Simulation summary

Within RPBE, interstitial H at the asymmetric 52.2° grain boundary (3 -4 0)/(2 -11 10) (Σ75) in bcc Mo (site ranked 24 of 210 from the most stable by a learned potential, 0.67 solute atoms per nm²) (remark: not checked against measurements) is found to have a segregation energy relative to the most stable bulk Mo site (negative = bound) of -0.61 eV.